{"compound": "As1 Ge1 Mg1 O8 Sb1", "space_group": "Cm", "method": "DFT (PBEsol)", "shear sound speed (polycrystalline) [km/s]": 2.964, "θ_D from elastic constants [K]": 429.0}
{"compound": "TaNb5As2P4", "space_group": "P1", "method": "PET-MAD-S 1.6 (machine-learned potential)", "shear sound speed (polycrystalline) [km/s]": 3.539, "θ_D from elastic constants [K]": 460.2}